Computed values

rev-vdW-DF2 run on α-cristobalite SiO2(101) with 4.9 single silanols per nm², band of the C-H stretch of CH3 bonded to N (mixed with the antisymmetric C-H stretch of CH3 bonded to N; the higher in wavenumber of 2 such; one mode per cell) at the reacting site after the step La-O-H* + Hf(NMe2)4 → La-O-Hf(NMe2)3* + HNMe2 (earlier: LaCp3 binds at O-H and loses Cp as CpH, then H2O replaces the grafted group's Cp with OH, releasing CpH (twice)), 1.6 nm² cell (remark: such values missed their lab check in r2SCAN+rVV10; other bonds also changed, which the equation doesn't show; the product may have lower forms) finished: ν̃_harm = 2875 cm^-1
rev-vdW-DF2 run on Ru(0001), with a quarter layer of O in hcp hollows (2×2), band of the bend of CH bonded to two C and Ru (mixed with the skeletal bend at CH bonded to two C and Ru; the 4th highest in wavenumber of 5 such; 11 modes per cell) at the reacting site after the step RuCp2 → C10H9Ru* + H* (RuCp2 dissociates at a C-H bond of a ring), slab model with a cell area of 1.0 nm² (remark: such values missed their lab check in r2SCAN+rVV10; the product may have lower forms) finished: intensity-weighted mean harmonic frequency = 807 cm^-1